Relaxed structures from a DFT study of interstitial B at the coincidence interface of RhAl(110) with O-terminated α-quartz SiO2(0001)

They can include metastable forms and reference structures, such as a clean host or a free molecule. Learned potentials proposed many of the starting structures, and made any amorphous part.

A slab (Al61O72Rh61Si30, net moment 0.1 μB), relaxed in r2SCAN with the first 38 atoms held:
224
Lattice="0 8.4245 0 -14.8926 0 0 0 0 36.87" pbc="T T F"
Si -5.125 2.963 15.341
Si -7.641 7.001 15.289
Si -2.621 7.114 15.312
Si -10.2 2.523 15.372
Si -0.187 2.791 15.373
Si -12.622 6.789 15.406
O -1.437 8.027 15.895
O -3.936 3.695 16.121
O -11.61 2.44 16.175
O -14.025 6.661 16.205
O -8.972 6.839 16.205
O -6.437 7.47 16.239
O -1.427 2.673 16.416
O -6.325 2.757 16.416
O -9.073 2.814 16.507
O -14.063 3.468 16.507
O -3.625 6.866 16.564
O -11.574 7.216 16.624
Al -0.347 7.653 17.193
Al -12.498 3.417 17.413
Al -9.851 7.687 17.483
Al -3.614 3.521 17.828
Al -6.742 3.625 17.899
Al -0.682 3.595 17.859
Al -6.664 7.776 17.946
Al -9.608 3.59 18.023
Al -3.731 7.873 18.018
Rh -2.101 1.332 18.122
Al -12.581 7.77 18.12
Rh -14.122 1.272 18.214
Rh -8.294 1.284 18.189
Rh -11.154 1.368 18.217
Rh -5.258 1.433 18.183
Rh -11.219 5.459 18.215
Rh -14.065 5.607 18.196
Rh -8.239 5.644 18.19
Rh -5.18 5.597 18.221
Rh -2.212 5.625 18.195
O -2.749 1.036 6.498
O -8.439 1.501 6.645
O -6.14 5.403 6.626
O -11.152 5.582 6.607
O -4.102 1.057 6.681
O -13.621 1.516 6.816
O -1.945 4.702 6.778
O -10.153 6.411 7.568
O -5.236 6.351 7.57
O -7.538 2.225 7.77
O -12.612 2.355 7.751
Si -8.527 0.998 8.18
Si -3.43 1.28 8.244
Si -6.111 5.148 8.223
Si -11.075 5.22 8.181
Si -2.045 4.265 8.331
Si -13.466 1.125 8.383
O -2.78 2.788 8.406
O -10.401 3.882 8.717
O -7.962 8.017 8.658
O -12.764 8.186 8.821
O -2.748 8.322 8.807
O -5.372 3.91 8.885
O -9.789 1.352 9.119
O -0.625 3.974 9.096
O -2.642 5.587 9.11
O -4.757 1.388 9.219
O -7.347 5.527 9.182
O -12.265 5.625 9.189
O -14.658 1.447 9.415
Si -10.301 2.715 9.816
Si -7.879 6.906 9.822
Si -2.875 7.042 9.807
Si -12.751 6.987 9.907
Si -5.294 2.707 9.957
Si -0.334 2.79 10.14
O -11.739 2.402 10.496
O -9.327 6.582 10.476
O -14.214 6.783 10.521
O -4.344 6.967 10.496
O -6.758 2.419 10.595
O -1.681 2.394 10.929
O -9.271 3.175 10.97
O -1.808 7.323 11.013
O -6.887 7.451 10.974
O -4.261 3.16 11.122
O -11.75 7.339 11.13
O -14.118 3.274 11.21
Si -5.421 7.315 11.645
Si -12.656 2.884 11.743
Si -7.829 2.985 11.665
Si -10.259 7.104 11.69
Si -0.361 7.159 11.69
Si -2.863 2.931 11.886
O -9.689 0.087 12.223
O -7.355 4.411 12.238
O -5.078 0.289 12.392
O -12.023 4.199 12.415
O -14.749 0.049 12.515
O -2.446 4.347 12.542
O -12.724 1.698 12.84
O -0.383 5.97 12.782
O -5.463 6.132 12.751
O -7.978 1.952 12.901
O -10.267 6.045 12.926
O -3.006 1.811 13.031
Si -8.834 0.705 13.441
Si -6.4 4.995 13.406
Si -13.699 0.651 13.589
Si -4.081 0.746 13.585
Si -11.129 4.848 13.581
Si -1.36 4.96 13.558
O -5.506 3.806 14.016
O -0.426 3.776 14.144
O -3.324 7.839 14.069
O -7.843 8.045 14.074
O -10.203 3.737 14.289
O -12.767 7.931 14.273
O -9.878 1.15 14.603
O -7.311 5.573 14.606
O -12.121 5.423 14.739
O -14.468 1.421 14.797
O -4.811 1.446 14.836
O -2.077 5.683 14.8
Al -0.718 1.442 20.142
Al -6.708 1.459 20.129
Al -3.683 1.471 20.079
Rh -2.197 3.541 20.119
Rh -14.128 3.569 20.137
Al -6.683 5.682 20.122
Al -3.688 5.668 20.149
Al -0.728 5.674 20.115
Al -9.661 1.449 20.168
Al -12.639 1.462 20.166
Rh -11.145 3.546 20.186
Rh -8.15 3.575 20.155
Rh -5.183 3.57 20.155
Al -12.634 5.651 20.191
Al -9.668 5.678 20.159
Rh -14.135 7.743 20.194
Rh -11.121 7.768 20.186
Rh -8.164 7.779 20.183
Rh -5.185 7.797 20.16
Rh -2.219 7.8 20.174
Rh -5.182 1.466 22.247
Al -12.639 3.563 22.23
Al -9.664 3.57 22.224
Al -6.661 3.573 22.22
Al -3.692 3.567 22.206
Al -0.711 3.566 22.203
Al -12.636 7.776 22.226
Al -9.643 7.779 22.246
Al -6.683 7.787 22.218
Al -3.685 7.79 22.215
Al -0.727 7.777 22.236
Rh -14.124 1.457 22.257
Rh -11.145 1.461 22.285
Rh -8.167 1.481 22.265
Rh -2.209 1.479 22.264
Rh -14.129 5.674 22.282
Rh -11.143 5.677 22.279
Rh -8.16 5.672 22.266
Rh -5.184 5.691 22.255
Rh -2.204 5.668 22.254
Al -6.672 1.473 24.341
Al -3.698 1.475 24.35
Rh -14.119 3.565 24.343
Rh -8.168 3.578 24.338
Rh -5.186 3.58 24.331
Rh -2.206 3.58 24.344
Al -6.676 5.684 24.344
Al -3.697 5.679 24.345
Rh -8.161 7.794 24.343
Rh -5.185 7.792 24.345
Al -12.634 1.468 24.364
Al -9.655 1.472 24.364
Al -0.718 1.471 24.353
Rh -11.144 3.579 24.358
Al -12.638 5.681 24.366
Al -9.65 5.682 24.357
Al -0.714 5.678 24.361
Rh -14.123 7.797 24.354
Rh -11.144 7.787 24.358
Rh -2.21 7.787 24.355
Rh -14.121 1.471 26.428
Rh -11.144 1.474 26.423
Rh -8.162 1.472 26.41
Rh -5.194 1.502 26.412
Rh -2.202 1.496 26.421
Rh -14.119 5.682 26.415
Rh -11.139 5.684 26.423
Rh -8.163 5.687 26.407
Rh -5.192 5.657 26.409
Rh -2.206 5.657 26.426
Al -12.637 3.575 26.503
Al -9.647 3.575 26.485
Al -6.706 3.579 26.453
Al -3.702 3.574 26.48
Al -0.687 3.574 26.484
Al -12.634 7.791 26.503
Al -9.65 7.794 26.482
Al -6.678 7.792 26.467
Al -3.706 7.794 26.466
Al -0.708 7.791 26.496
Rh -5.215 7.792 28.449
Rh -14.128 3.559 28.513
Rh -11.111 3.557 28.48
Rh -8.141 3.579 28.476
Rh -5.213 3.577 28.532
Rh -2.239 3.553 28.547
Rh -14.117 7.806 28.503
Rh -11.11 7.811 28.477
Rh -8.149 7.792 28.469
Rh -2.231 7.808 28.456
Al -3.724 1.399 28.56
Al -12.647 1.471 28.62
Al -9.627 1.472 28.632
Al -0.686 1.461 28.631
Al -12.516 5.685 28.599
Al -9.615 5.686 28.619
Al -0.822 5.696 28.605
Al -3.735 5.76 28.554
Al -6.688 1.461 28.658
Al -6.686 5.697 28.657
Rh -14.114 5.671 30.265
Al -3.747 3.587 30.372

A slab (Al61O72Rh61Si30, net moment 0.1 μB), relaxed in r2SCAN with the first 38 atoms held:
224
Lattice="0 8.4245 0 -14.8926 0 0 0 0 36.87" pbc="T T F"
Si -5.125 2.963 15.341
Si -7.641 7.001 15.289
Si -2.621 7.114 15.312
Si -10.2 2.523 15.372
Si -0.187 2.791 15.373
Si -12.622 6.789 15.406
O -1.437 8.027 15.895
O -3.936 3.695 16.121
O -11.61 2.44 16.175
O -14.025 6.661 16.205
O -8.972 6.839 16.205
O -6.437 7.47 16.239
O -1.427 2.673 16.416
O -6.325 2.757 16.416
O -9.073 2.814 16.507
O -14.063 3.468 16.507
O -3.625 6.866 16.564
O -11.574 7.216 16.624
Al -0.347 7.653 17.193
Al -12.498 3.417 17.413
Al -9.851 7.687 17.483
Al -3.614 3.521 17.828
Al -6.742 3.625 17.899
Al -0.682 3.595 17.859
Al -6.664 7.776 17.946
Al -9.608 3.59 18.023
Al -3.731 7.873 18.018
Rh -2.101 1.332 18.122
Al -12.581 7.77 18.12
Rh -14.122 1.272 18.214
Rh -8.294 1.284 18.189
Rh -11.154 1.368 18.217
Rh -5.258 1.433 18.183
Rh -11.219 5.459 18.215
Rh -14.065 5.607 18.196
Rh -8.239 5.644 18.19
Rh -5.18 5.597 18.221
Rh -2.212 5.625 18.195
O -2.745 1.036 6.499
O -8.438 1.501 6.646
O -6.136 5.406 6.628
O -11.153 5.582 6.607
O -4.098 1.057 6.681
O -13.624 1.513 6.816
O -1.943 4.703 6.779
O -10.154 6.411 7.568
O -5.234 6.353 7.574
O -12.614 2.353 7.749
O -7.537 2.226 7.771
Si -8.526 0.998 8.181
Si -3.429 1.28 8.245
Si -6.109 5.149 8.223
Si -11.075 5.219 8.18
Si -2.044 4.265 8.332
Si -13.467 1.123 8.382
O -2.779 2.788 8.406
O -10.4 3.881 8.716
O -7.962 8.017 8.658
O -12.765 8.184 8.821
O -2.747 8.323 8.808
O -5.371 3.911 8.885
O -9.788 1.352 9.119
O -0.624 3.974 9.096
O -2.641 5.587 9.11
O -4.756 1.388 9.218
O -7.346 5.526 9.182
O -12.265 5.624 9.19
O -14.658 1.446 9.415
Si -10.3 2.715 9.815
Si -7.878 6.906 9.822
Si -2.874 7.042 9.808
Si -12.751 6.986 9.907
Si -5.293 2.707 9.957
Si -0.333 2.789 10.141
O -11.738 2.402 10.496
O -9.327 6.582 10.476
O -14.214 6.783 10.521
O -4.344 6.966 10.496
O -6.757 2.419 10.594
O -1.681 2.393 10.93
O -9.271 3.175 10.969
O -1.808 7.323 11.015
O -6.887 7.451 10.974
O -4.26 3.16 11.122
O -11.75 7.338 11.13
O -14.118 3.273 11.211
Si -5.421 7.315 11.644
Si -12.655 2.884 11.743
Si -7.829 2.985 11.664
Si -10.259 7.104 11.69
Si -0.36 7.159 11.691
Si -2.863 2.931 11.886
O -9.689 0.086 12.223
O -7.354 4.411 12.237
O -5.077 0.289 12.391
O -12.022 4.199 12.415
O -14.748 0.05 12.514
O -2.445 4.347 12.541
O -12.722 1.697 12.84
O -0.383 5.971 12.783
O -5.462 6.132 12.751
O -7.978 1.952 12.901
O -10.267 6.045 12.926
O -3.005 1.811 13.031
Si -8.833 0.705 13.44
Si -6.4 4.995 13.406
Si -13.698 0.652 13.589
Si -4.081 0.746 13.585
Si -11.129 4.848 13.581
Si -1.36 4.96 13.558
O -5.506 3.806 14.017
O -0.426 3.776 14.144
O -3.324 7.839 14.069
O -7.842 8.046 14.074
O -10.203 3.737 14.289
O -12.767 7.931 14.273
O -9.878 1.15 14.602
O -7.311 5.573 14.606
O -12.121 5.423 14.739
O -14.468 1.421 14.796
O -4.812 1.446 14.835
O -2.078 5.683 14.799
Al -0.72 1.442 20.14
Al -6.706 1.458 20.131
Al -3.686 1.47 20.081
Rh -2.2 3.541 20.121
Rh -14.128 3.57 20.132
Al -6.684 5.68 20.126
Al -0.73 5.673 20.116
Al -9.658 1.449 20.167
Al -12.638 1.463 20.163
Rh -11.141 3.547 20.182
Rh -8.148 3.574 20.157
Rh -5.185 3.569 20.158
Al -12.632 5.652 20.191
Al -9.664 5.676 20.162
Al -3.69 5.666 20.152
Rh -14.137 7.743 20.187
Rh -11.117 7.766 20.18
Rh -8.16 7.778 20.185
Rh -5.186 7.795 20.162
Rh -2.223 7.798 20.174
Rh -14.126 1.458 22.244
Al -12.635 3.565 22.221
Al -9.661 3.57 22.226
Al -6.663 3.572 22.227
Al -3.696 3.565 22.21
Al -0.712 3.569 22.198
Al -12.634 7.775 22.214
Al -9.635 7.777 22.243
Al -6.684 7.784 22.227
Al -3.69 7.788 22.218
Al -0.729 7.774 22.23
Rh -11.14 1.46 22.272
Rh -8.162 1.48 22.27
Rh -5.184 1.464 22.254
Rh -2.213 1.478 22.264
Rh -14.129 5.675 22.271
Rh -11.138 5.678 22.278
Rh -8.161 5.671 22.277
Rh -5.186 5.688 22.263
Rh -2.206 5.666 22.26
Al -12.633 1.473 24.343
Al -0.722 1.469 24.339
Rh -14.118 3.573 24.319
Rh -11.141 3.572 24.344
Rh -5.189 3.574 24.341
Rh -2.21 3.578 24.349
Rh -14.12 7.797 24.327
Rh -11.134 7.795 24.334
Al -9.648 1.472 24.36
Al -6.675 1.469 24.356
Al -3.702 1.469 24.355
Rh -8.169 3.578 24.351
Al -12.631 5.679 24.364
Al -9.667 5.68 24.388
Al -6.678 5.681 24.361
Al -3.7 5.676 24.352
Al -0.697 5.68 24.376
Rh -8.162 7.79 24.356
Rh -5.188 7.788 24.356
Rh -2.214 7.781 24.352
Rh -14.124 1.478 26.373
Rh -11.143 1.478 26.399
Rh -8.171 1.468 26.43
Rh -5.194 1.49 26.428
Rh -2.211 1.462 26.429
Al -0.684 3.567 26.444
Rh -14.106 5.702 26.422
Rh -11.142 5.68 26.427
Rh -8.159 5.684 26.43
Rh -5.188 5.65 26.427
Rh -2.212 5.664 26.437
Al -12.588 7.778 26.428
Al -12.631 3.6 26.48
Al -9.66 3.581 26.501
Al -6.71 3.572 26.473
Al -3.709 3.564 26.477
Al -9.666 7.786 26.499
Al -6.679 7.786 26.488
Al -3.706 7.781 26.486
Al -0.72 7.789 26.465
Rh -14.12 3.527 28.446
Rh -14.059 7.907 28.393
Rh -2.237 3.52 28.519
Rh -11.155 3.558 28.472
Rh -8.154 3.577 28.498
Rh -5.202 3.568 28.547
Al -0.729 5.55 28.533
Rh -11.172 7.804 28.468
Rh -8.162 7.784 28.487
Rh -5.2 7.777 28.471
Al -3.701 1.363 28.574
Al -12.624 1.496 28.573
Al -9.701 1.465 28.608
Al -0.669 1.485 28.599
Al -9.701 5.687 28.61
Al -6.692 5.683 28.647
Al -3.698 5.749 28.575
Rh -2.138 7.759 28.564
Al -6.696 1.458 28.656
Rh -13.546 5.797 29.741
Al -3.708 3.554 30.364
Al -0.42 7.337 30.373

A slab (Al61BO72Rh61Si30, net moment 0.5 μB), relaxed in r2SCAN with the first 38 atoms held:
225
Lattice="0 8.4245 0 -14.8926 0 0 0 0 36.87" pbc="T T F"
Si -5.125 2.963 15.341
Si -7.641 7.001 15.289
Si -2.621 7.114 15.312
Si -10.2 2.523 15.372
Si -0.187 2.791 15.373
Si -12.622 6.789 15.406
O -1.437 8.027 15.895
O -3.936 3.695 16.121
O -11.61 2.44 16.175
O -14.025 6.661 16.205
O -8.972 6.839 16.205
O -6.437 7.47 16.239
O -1.427 2.673 16.416
O -6.325 2.757 16.416
O -9.073 2.814 16.507
O -14.063 3.468 16.507
O -3.625 6.866 16.564
O -11.574 7.216 16.624
Al -0.347 7.653 17.193
Al -12.498 3.417 17.413
Al -9.851 7.687 17.483
Al -3.614 3.521 17.828
Al -6.742 3.625 17.899
Al -0.682 3.595 17.859
Al -6.664 7.776 17.946
Al -9.608 3.59 18.023
Al -3.731 7.873 18.018
Rh -2.101 1.332 18.122
Al -12.581 7.77 18.12
Rh -14.122 1.272 18.214
Rh -8.294 1.284 18.189
Rh -11.154 1.368 18.217
Rh -5.258 1.433 18.183
Rh -11.219 5.459 18.215
Rh -14.065 5.607 18.196
Rh -8.239 5.644 18.19
Rh -5.18 5.597 18.221
Rh -2.212 5.625 18.195
O -2.747 1.036 6.499
O -8.44 1.5 6.645
O -6.136 5.408 6.628
O -11.154 5.582 6.606
O -4.1 1.056 6.682
O -13.623 1.513 6.815
O -1.945 4.703 6.779
O -10.154 6.41 7.567
O -5.234 6.354 7.574
O -12.614 2.353 7.749
O -7.538 2.224 7.769
Si -8.527 0.997 8.18
Si -3.429 1.279 8.244
Si -6.11 5.149 8.223
Si -11.075 5.219 8.18
Si -2.045 4.264 8.332
Si -13.467 1.124 8.382
O -2.78 2.787 8.406
O -10.401 3.881 8.716
O -7.963 8.016 8.658
O -12.765 8.185 8.82
O -2.747 8.322 8.808
O -5.371 3.91 8.884
O -9.789 1.351 9.118
O -0.625 3.973 9.096
O -2.642 5.586 9.11
O -4.756 1.388 9.219
O -7.347 5.526 9.182
O -12.265 5.624 9.19
O -14.658 1.446 9.415
Si -10.3 2.715 9.815
Si -7.879 6.906 9.822
Si -2.874 7.042 9.807
Si -12.751 6.986 9.907
Si -5.294 2.707 9.957
Si -0.334 2.789 10.14
O -11.739 2.402 10.496
O -9.327 6.581 10.476
O -14.214 6.783 10.521
O -4.344 6.966 10.496
O -6.757 2.419 10.594
O -1.681 2.393 10.93
O -9.271 3.175 10.969
O -1.808 7.322 11.014
O -6.887 7.451 10.974
O -4.26 3.161 11.122
O -11.75 7.338 11.13
O -14.118 3.273 11.21
Si -5.421 7.315 11.644
Si -12.656 2.884 11.743
Si -7.829 2.985 11.664
Si -10.259 7.104 11.69
Si -0.36 7.159 11.69
Si -2.863 2.931 11.886
O -9.689 0.086 12.223
O -7.355 4.411 12.238
O -5.077 0.289 12.391
O -12.022 4.199 12.415
O -14.748 0.049 12.514
O -2.445 4.347 12.542
O -12.723 1.697 12.84
O -0.383 5.97 12.783
O -5.463 6.132 12.752
O -7.978 1.952 12.901
O -10.267 6.045 12.926
O -3.006 1.811 13.031
Si -8.834 0.704 13.44
Si -6.4 4.995 13.406
Si -13.698 0.651 13.589
Si -4.081 0.746 13.585
Si -11.129 4.848 13.581
Si -1.36 4.96 13.558
O -5.506 3.806 14.016
O -0.426 3.776 14.144
O -3.325 7.839 14.069
O -7.843 8.046 14.074
O -10.203 3.737 14.289
O -12.767 7.931 14.273
O -9.878 1.15 14.602
O -7.311 5.573 14.606
O -12.121 5.423 14.739
O -14.468 1.421 14.796
O -4.812 1.446 14.835
O -2.077 5.683 14.799
Al -0.719 1.442 20.143
Al -6.705 1.459 20.13
Al -3.684 1.47 20.08
Rh -2.198 3.542 20.121
Rh -14.128 3.568 20.137
Al -6.682 5.682 20.122
Al -3.689 5.668 20.15
Al -0.729 5.674 20.114
Al -9.661 1.449 20.168
Al -12.64 1.462 20.166
Rh -11.145 3.545 20.184
Rh -8.148 3.574 20.152
Rh -5.182 3.569 20.156
Al -12.634 5.651 20.189
Al -9.667 5.678 20.158
Rh -14.136 7.744 20.194
Rh -11.121 7.768 20.184
Rh -8.162 7.779 20.18
Rh -5.184 7.796 20.161
Rh -2.22 7.8 20.176
Al -12.639 3.562 22.225
Al -9.659 3.568 22.217
Al -6.661 3.572 22.218
Al -3.694 3.566 22.207
Al -0.712 3.566 22.2
Al -12.636 7.776 22.222
Al -9.639 7.781 22.24
Al -6.684 7.788 22.216
Al -3.687 7.791 22.218
Al -0.729 7.777 22.235
Rh -14.124 1.456 22.263
Rh -11.147 1.461 22.286
Rh -8.165 1.481 22.266
Rh -5.179 1.466 22.254
Rh -2.21 1.479 22.271
Rh -14.131 5.673 22.277
Rh -11.142 5.677 22.276
Rh -8.159 5.672 22.265
Rh -5.184 5.691 22.258
Rh -2.206 5.668 22.258
Al -6.669 1.474 24.347
Rh -14.121 3.575 24.337
Rh -11.137 3.58 24.344
Rh -8.167 3.577 24.339
Rh -5.188 3.58 24.331
Rh -2.207 3.582 24.348
Al -6.681 5.684 24.347
Rh -11.138 7.787 24.348
Rh -8.161 7.797 24.343
Rh -5.189 7.792 24.347
Al -12.644 1.466 24.373
Al -9.655 1.472 24.362
Al -3.688 1.475 24.372
Al -0.719 1.469 24.357
Al -12.633 5.682 24.356
Al -9.645 5.683 24.356
Al -3.698 5.68 24.351
Al -0.719 5.679 24.368
Rh -14.125 7.785 24.352
Rh -2.211 7.784 24.359
Rh -14.126 1.471 26.438
Rh -11.139 1.473 26.425
Rh -8.164 1.475 26.413
Rh -5.194 1.501 26.426
Al -12.604 3.569 26.444
Rh -14.104 5.679 26.421
Rh -11.133 5.685 26.42
Rh -8.167 5.687 26.414
Rh -5.202 5.658 26.413
Rh -2.218 5.66 26.442
Rh -2.188 1.486 26.457
Al -9.648 3.579 26.481
Al -6.708 3.58 26.461
Al -3.714 3.569 26.46
Al -0.704 3.561 26.463
Al -12.606 7.793 26.46
Al -9.65 7.792 26.479
Al -6.684 7.792 26.473
Al -3.728 7.795 26.458
Al -0.711 7.803 26.487
Rh -11.149 3.565 28.471
Rh -8.159 3.582 28.478
Rh -5.201 3.57 28.538
Rh -14.124 3.702 28.5
Rh -14.085 7.697 28.487
Rh -2.219 7.706 28.489
Rh -11.136 7.81 28.478
Rh -8.166 7.797 28.472
Rh -5.223 7.81 28.456
Al -3.633 1.399 28.558
Al -12.734 1.476 28.619
Al -9.643 1.474 28.628
Rh -2.241 3.681 28.601
Al -9.65 5.692 28.63
Al -0.702 5.704 28.6
Al -3.776 5.767 28.57
Al -6.701 1.469 28.657
Al -12.564 5.693 28.658
Al -6.697 5.7 28.654
Rh -0.681 1.484 28.948
B -0.644 3.189 29.813
Al -0.698 8.02 30.353
Al -3.83 3.616 30.452

A slab (Al61BO72Rh61Si30, net moment 1.9 μB), relaxed in r2SCAN with the first 38 atoms held:
225
Lattice="0 8.4245 0 -14.8926 0 0 0 0 36.87" pbc="T T F"
Si -5.125 2.963 15.341
Si -7.641 7.001 15.289
Si -2.621 7.114 15.312
Si -10.2 2.523 15.372
Si -0.187 2.791 15.373
Si -12.622 6.789 15.406
O -1.437 8.027 15.895
O -3.936 3.695 16.121
O -11.61 2.44 16.175
O -14.025 6.661 16.205
O -8.972 6.839 16.205
O -6.437 7.47 16.239
O -1.427 2.673 16.416
O -6.325 2.757 16.416
O -9.073 2.814 16.507
O -14.063 3.468 16.507
O -3.625 6.866 16.564
O -11.574 7.216 16.624
Al -0.347 7.653 17.193
Al -12.498 3.417 17.413
Al -9.851 7.687 17.483
Al -3.614 3.521 17.828
Al -6.742 3.625 17.899
Al -0.682 3.595 17.859
Al -6.664 7.776 17.946
Al -9.608 3.59 18.023
Al -3.731 7.873 18.018
Rh -2.101 1.332 18.122
Al -12.581 7.77 18.12
Rh -14.122 1.272 18.214
Rh -8.294 1.284 18.189
Rh -11.154 1.368 18.217
Rh -5.258 1.433 18.183
Rh -11.219 5.459 18.215
Rh -14.065 5.607 18.196
Rh -8.239 5.644 18.19
Rh -5.18 5.597 18.221
Rh -2.212 5.625 18.195
O -2.748 1.037 6.499
O -8.439 1.5 6.645
O -6.137 5.407 6.628
O -11.154 5.581 6.606
O -4.101 1.055 6.682
O -13.623 1.513 6.815
O -1.945 4.703 6.779
O -10.154 6.41 7.566
O -5.234 6.353 7.574
O -12.614 2.353 7.749
O -7.538 2.225 7.77
Si -8.527 0.997 8.18
Si -3.429 1.279 8.244
Si -6.11 5.149 8.223
Si -11.075 5.219 8.18
Si -2.045 4.264 8.332
Si -13.467 1.124 8.382
O -2.78 2.787 8.406
O -10.401 3.881 8.716
O -7.963 8.016 8.658
O -12.765 8.185 8.82
O -2.747 8.322 8.808
O -5.371 3.91 8.884
O -9.789 1.352 9.118
O -0.624 3.973 9.095
O -2.642 5.586 9.11
O -4.756 1.388 9.219
O -7.347 5.526 9.182
O -12.265 5.624 9.189
O -14.658 1.446 9.415
Si -10.301 2.715 9.815
Si -7.878 6.906 9.822
Si -2.874 7.041 9.807
Si -12.751 6.986 9.907
Si -5.294 2.707 9.957
Si -0.334 2.789 10.14
O -11.739 2.402 10.496
O -9.327 6.582 10.476
O -14.214 6.783 10.521
O -4.344 6.966 10.496
O -6.757 2.419 10.594
O -1.681 2.393 10.929
O -9.271 3.176 10.969
O -1.808 7.322 11.014
O -6.887 7.451 10.974
O -4.261 3.161 11.122
O -11.75 7.338 11.13
O -14.118 3.273 11.21
Si -5.421 7.315 11.645
Si -12.656 2.884 11.743
Si -7.829 2.985 11.664
Si -10.259 7.104 11.69
Si -0.36 7.159 11.691
Si -2.863 2.931 11.886
O -9.689 0.086 12.223
O -7.354 4.411 12.238
O -5.077 0.289 12.391
O -12.023 4.199 12.416
O -14.748 0.049 12.515
O -2.445 4.347 12.542
O -12.723 1.697 12.84
O -0.383 5.97 12.783
O -5.463 6.132 12.752
O -7.978 1.952 12.9
O -10.267 6.045 12.926
O -3.006 1.811 13.031
Si -8.834 0.704 13.44
Si -6.4 4.995 13.406
Si -13.698 0.651 13.589
Si -4.081 0.746 13.585
Si -11.129 4.848 13.581
Si -1.36 4.96 13.559
O -5.506 3.806 14.016
O -0.426 3.776 14.144
O -3.324 7.839 14.069
O -7.843 8.046 14.074
O -10.204 3.737 14.289
O -12.767 7.931 14.273
O -9.878 1.15 14.602
O -7.311 5.573 14.606
O -12.121 5.423 14.739
O -14.468 1.421 14.797
O -4.811 1.446 14.835
O -2.077 5.683 14.8
Al -0.718 1.441 20.142
Al -6.708 1.459 20.129
Al -3.684 1.469 20.079
Rh -2.197 3.541 20.118
Rh -14.127 3.569 20.136
Al -6.683 5.682 20.122
Al -3.689 5.667 20.149
Al -0.728 5.673 20.114
Al -9.66 1.449 20.168
Al -12.639 1.462 20.166
Rh -11.143 3.545 20.185
Rh -8.15 3.575 20.155
Rh -5.184 3.569 20.154
Al -12.633 5.651 20.19
Al -9.667 5.678 20.159
Rh -14.135 7.742 20.194
Rh -11.121 7.768 20.187
Rh -8.163 7.779 20.184
Rh -5.185 7.796 20.161
Rh -2.22 7.799 20.174
Rh -5.183 1.465 22.25
Al -12.637 3.562 22.225
Al -9.662 3.571 22.223
Al -6.66 3.573 22.221
Al -3.697 3.566 22.202
Al -0.712 3.565 22.197
Al -12.636 7.777 22.225
Al -9.641 7.781 22.246
Al -6.682 7.787 22.219
Al -3.686 7.789 22.216
Al -0.728 7.777 22.235
Rh -14.124 1.455 22.258
Rh -11.144 1.462 22.287
Rh -8.166 1.482 22.268
Rh -2.21 1.477 22.263
Rh -14.129 5.674 22.282
Rh -11.142 5.679 22.279
Rh -8.159 5.673 22.267
Rh -5.183 5.69 22.259
Rh -2.206 5.666 22.253
Al -6.671 1.474 24.346
Rh -14.121 3.565 24.333
Rh -8.165 3.58 24.34
Rh -5.186 3.579 24.336
Rh -2.214 3.577 24.334
Al -6.674 5.684 24.349
Rh -8.159 7.796 24.346
Al -12.634 1.469 24.367
Al -9.656 1.476 24.366
Al -3.7 1.471 24.35
Al -0.72 1.465 24.352
Rh -11.144 3.586 24.351
Al -12.637 5.682 24.364
Al -9.646 5.684 24.355
Al -3.696 5.679 24.352
Al -0.718 5.678 24.359
Rh -14.123 7.795 24.36
Rh -11.144 7.79 24.362
Rh -5.184 7.791 24.351
Rh -2.209 7.783 24.356
Rh -14.128 1.476 26.434
Rh -11.138 1.511 26.43
Rh -8.161 1.479 26.416
Rh -5.193 1.501 26.42
Rh -2.209 1.488 26.421
Al -0.722 3.573 26.433
Rh -14.119 5.659 26.426
Rh -11.132 5.67 26.428
Rh -8.163 5.69 26.415
Rh -5.192 5.653 26.417
Rh -2.202 5.651 26.433
Al -12.64 3.573 26.482
Al -9.64 3.583 26.481
Al -6.707 3.58 26.464
Al -3.701 3.572 26.482
Al -12.631 7.802 26.488
Al -9.643 7.803 26.468
Al -6.675 7.793 26.474
Al -3.703 7.786 26.471
Al -0.71 7.779 26.497
Rh -14.162 3.47 28.519
Rh -2.213 3.547 28.543
Rh -8.177 3.586 28.486
Rh -5.207 3.575 28.539
Rh -14.116 7.802 28.504
Rh -11.086 7.849 28.453
Rh -8.159 7.798 28.471
Rh -5.205 7.784 28.454
Rh -2.214 7.776 28.465
Al -3.712 1.383 28.562
Rh -11.234 3.575 28.581
Al -9.634 5.695 28.644
Al -3.715 5.748 28.561
Al -12.515 5.847 28.552
Al -12.641 1.419 28.655
Al -0.722 1.412 28.666
Al -9.631 1.494 28.655
Al -6.688 1.46 28.653
Al -6.694 5.7 28.654
Al -0.741 5.676 28.666
B -12.733 4.025 29.881
Al -3.722 3.561 30.37
Rh -13.908 5.459 30.412
